Computed values

SG4 run on CsK2InCl6 [R3], -2% (0001) biaxial strain finished: mean electronic dielectric constant ε_∞ = 2.507, directionally averaged long-wavelength refractive index = 1.583, optical anisotropy Δn (n_e − n_o) = 0.000
PET-OMAD-S (machine-learned potential) run on Ca2Cu2SbAs [P-6m2] finished: second-order elastic constant C44 = 32.63 GPa, polycrystalline Poisson's ratio ν (Hill average) = 0.233, polycrystalline longitudinal sound velocity = 4.583 km s⁻¹, isotropic aggregate V_S = 2.704 km s⁻¹, elastic Debye temperature θ_D = 323.4 K
r2SCAN run on Li2B [R-3m] finished: density = 0.936 g/cc, mean nearest-neighbour distance = 2.349 Å, length of lattice vector a = 3.032 Å, lattice parameter c = 32.99 Å, avg. 1NN shell distance (Li site) = 2.826 Å
PET-OMAD-S (machine-learned potential) run on theta-Al2O3 [C2/m], +2.4% uniaxial strain along [100] finished: average lattice thermal conductivity at 300 K = 34.06 W m-1 K-1, average lattice thermal conductivity of the isotopically pure crystal at 300 K = 34.13 W m-1 K-1; vs expt.: unstrained Al2O3 (sapphire (α), R-3c): thermal conductivity 30 W/(m K) (300 K)
PET-OMat-S (machine-learned potential) run on Ga3AlP2Sb2 [P3m1], -2% [11-20] uniaxial strain (remark: without LO-TO splitting) finished: top zone-centre optical mode = 400 cm-1
r2SCAN run on SiSnO4 [P21/c] finished: elastic Debye temperature θ_D = 756.8 K
rVV10 run on AlBr2 [C2/m] (remark: doubtful: it relaxed to a cell whose proportions differ from the given one's by over 8%; without LO-TO splitting) finished: top zone-centre optical mode = 453 cm-1
evGW0@r2SCAN run on KHS [P21/m] finished: theoretical electronic band gap = 6.23 eV
SevenNet-l3i5 (machine-learned potential) run on CdMgO2 [P4/mmm] finished: frequency of the lowest Γ-point optical mode (negative values denote imaginary frequencies) = 129.2 cm-1
r2SCAN+D3(BJ) run on CsLi2Sb [R-3m] finished: theoretical minimum direct band gap = 0.929 eV
LDA run on Tl2PtIBr5 [I4mm] finished: theoretical electronic band gap = 0.32 eV
HSE06 run on Sc6AlGaSi4 [C2/m], -0.8% (001) biaxial strain finished: theoretical electronic band gap = 0.00 eV